When the electron-attachment-induced cleavage of vapor-phase TaClBr₃ into neutral TaClBr₂ and the atomic bromine anion is calculated with CCSD(T)//ωB97X-D3(BJ) (remark: not checked against measurements; a ground state's spin is unsure), the thermochemical threshold at 0 K is 0.49 eV.

When a surface Al atom (bonded to 3 O, and to O of the adsorbate; 0.1 Å above the adsorbate-free surface's top heavy atom; one of 3 alike) beside intact adsorbed W(CO)6 on pristine (0001) facet of α-phase Al₂O₃ (at a coverage of 0.73/nm²) is calculated with r2SCAN on r2SCAN+rVV10 geometries, the ground-state Bader charge of Al is 2.47 e and the QTAIM charge of Al in the presence of the core hole, including the hole's charge is 2.94 e.

We ran ωB97M-V/SMD//B3LYP-D4 with no outer waters on [Cu(CH₅N)(H₂O)₅]²⁺(aq) (octahedral, doublet, ligand bound by 1 amine N; ligand, in any protonation state: methylamine) and found that its intrinsic atomic orbital (IAO) charge of the Cu atom is 1.43 e, its intrinsic atomic orbital charge on the methylamine ligand is 0.20 e, its mean q_IAO per H₂O ligand is 0.07 e, its IAO partial charge of the most positively charged hydrogen atom is 0.439 e and its integrated spin density on Cu is 0.76.

When the reaction Ga(acac)2* + F* → GaF(acac)2(g) at the added Ga atom (originally bonded to 6 F) on GaF₃(011̄2) with a single GaF₃ unit added (in-plane supercell area: 2.01 nm2) is calculated with r2SCAN+rVV10 (remark: not checked against measurements; a state may be metastable), the energy to desorb the etch product is 3.53 eV.

We ran PBEsol on the perovskite modification of CaZrO₃ (epitaxial (001) film, -2% in-plane biaxial strain, P21/m symmetry, axes a_pc ≤ b_pc) (remark: the same calculation in PBEsol on the r2SCAN+rVV10 structure missed its lab check) and found that its optical dielectric constant along the a axis is 4.72, its ε_∞ (E ∥ b) is 4.62 and its c-axis electronic dielectric constant is 4.74.

We ran harmonic transition-state theory on optB88-vdW//rev-vdW-DF2 on CCHCHCHCC* dissociation to CCHCCHCC* + H* at the (101̄5) surface of ruthenium (remark: the same calculation in rev-vdW-DF2 missed its lab check on barriers; the barrier may be far too high, as the path may not begin at the reactant's lowest pose) and found that its log10(k_1/s⁻¹), forward step, T = 200 °C is -2.7, its log10(k_1/s⁻¹), forward step, T = 300 °C is 0.1, its log10(k_1/s⁻¹), forward step, T = 400 °C is 2.1 and its log10(k_rev/s⁻¹) at 300 °C, per site at unit coverages is 4.0.

We ran rev-vdW-DF2//r2SCAN+rVV10 on the etch step (*O)3Si(OH) + HCl(g) → (*O)2SiCl(OH) + *OH (HCl breaking the Si-O back bond) on a-SiO₂ with 4.1 OH/nm² (initial d(Si–O) = 1.59, 1.61, 1.64, 1.65 Å at one Si site, 1.45 nm² supercell) (remark: not checked against measurements; one patch of a glass that a learned potential made; one site of one small amorphous model; the surface is metastable, as it has a lower form) and found that its binding energy of the reactant on the surface before reaction (negative if bound) is -0.47 eV, its reaction energy from the separated reactants to the product is 0.57 eV and its reaction energy from the separated reactants to the product, at the best site found is -0.66 eV.

When substitutional W at the Mo site 4.1 Å below the Si-terminated Mo₃Si(110) surface is calculated with r2SCAN+rVV10 on rescaled rev-vdW-DF2 geometries (remark: the same calculation in rev-vdW-DF2 missed its lab check on pure metals), the E_f(W_Mo) with respect to solid W and Mo is 0.37 eV.

We ran RPBE on an isolated Ru adatom on Co(0001) under 3% biaxial compressive strain and found that its shortest interatomic distance to Co at the top of the lowest hopping barrier is 2.32 Å, its adatom z coordinate at the saddle point of the easiest hop, with the clean surface's topmost atom at z = 0 is 1.87 Å, its Bader charge at the saddle point for the most favorable hop is -0.07 e and its adatom spin moment magnitude (Hirshfeld) at the lowest-barrier hopping saddle point is 2.12 μ_B.

We ran RPBE + dilute-defect thermodynamics on a vacancy on the Mo sublattice in molybdenum disilicide (#139) (remark: not checked against measurements) and found that its effective defect formation energy in the stoichiometric compound at low temperature is 2.17 eV.

When a Zn atom (with a share of the trapped electrons; neighbours O at 2.03, 2.05 and 2.09 Å; nearest metal In at 2.57 Å; 2.01 Å from the defect) at an O vacancy holding one H (charge -1; as H on metal; the missing O was bonded to 3 In and 1 Zn; nearest metals In at 1.7 Å, Zn at 2.0 Å, In at 2.5 Å, In at 2.7 Å and In at 2.8 Å) in low-density a-InGaZnO₄ (ρ = 5.53 g/cm³) is calculated with r2SCAN (remark: not checked against measurements; a learned potential made the glass; it may ionize in a larger cell; metals trap two of the electrons, and in HSE06 such forms are almost never as stable as charge +1; without the cell's charged background, about 0.2 eV higher per unit of positive charge; with the core hole its sign may differ), the initial-state zinc 1s core-electron binding energy minus its mean value in the film without defects is 0.73 eV and the initial-state Zn 1s core-level binding energy shift relative to the same atom in the defect-free structure is 0.19 eV.

We ran LC-ωPBE-D3(BJ)/SMD//B3LYP-D4 on the aqueous cleavage of the Ge-H bond of Ge(SiH3)3-H (a cluster model of SiGe) by F⁻ (3 further explicit waters, etchant at 1 mol/L, direct path with no adduct) (remark: this method missed its lab check; a lower path may exist; ωB97M-V's barriers for Ge and SiGe are far above those from measured etch rates) and found that its Δ‡G at 25 °C (greatest increase from the reactants or any preceding local minimum) is 195.7 kJ/mol and its per-bond log10 TST rate (rate in s⁻¹) for 1 M etchant at T = 25 °C is -21.5.

We ran ωB97M-V//ωB97X-D3(BJ) on the gas-phase dissociation Ti(vinyl)(OMe)3⁻ → Ti(OMe)3⁻ + C2H3 (remark: not checked against measurements) and found that its dissociation energy (T = 0 K) is 3.26 eV.

We ran LAK + Landauer transport on the Mo2N (fcc metal with ordered N in half of its octahedral holes)(001) / fcc Ir(111) junction (listed from the bottom up, matched at 6:17 surface cells, strained by up to 1.6%, each crystal's close-packed rows turned from the last one's by 4°) (remark: the same calculation in r2SCAN missed its lab check on sharp joins of pure metals; an idealized interface; may not be converged; a lower structure may exist) and found that its area-normalized resistance is 2.48 fΩ m², its ⟨R⟩ for electrons incident from the bottom Mo₂N is 59.1 %, its R̄ (incident from top Ir) is 84.5 % and its Landauer conductance per unit cross-sectional area is 0.2898 ×10¹⁵ S/m².

We ran optB88-vdW//r2SCAN+rVV10 on the reaction [CH3S]* + Mo(CO)6 → [CH3S]Mo(CO)5* + CO at a full inhibitor layer of methanethiol (bound by MeSH → CH3S* + ½ H2; 7.8 per nm²) on Mo(110) (clean surface) (1.54 nm² periodic slab model) (remark: not checked against measurements; a product has no bond to the surface, and might desorb) and found that its E(adsorbed products) − E(separated reactants) is 0.56 eV and its ΔE, separated reactants → separated products is 0.80 eV.

When the etch step (*N)3SiF + HF(g) + H2O(g) → (*N)2SiF2 + *NH + H2O(g) (HF breaking the Si-N back bond, with H2O as the proton's relay) on amorphous Si3N4 with 4.3 F and 4.3 NH per nm² (at the Si that starts bonded to F at 1.58, N at 1.73, N at 1.77 and N at 1.80 Å, whose 1.77 Å bond breaks, 1.16 nm² cell) is calculated with r2SCAN+rVV10 (remark: not checked against measurements; its edge-sharing tetrahedra may be unusually reactive; one patch of a glass that a learned potential made; one site of one small amorphous model; the surface is metastable, as it has a lower form), the E(separated products) − E(separated reactants) is -0.94 eV and the final-state energy relative to the separated reactants (products still adsorbed) is -1.35 eV.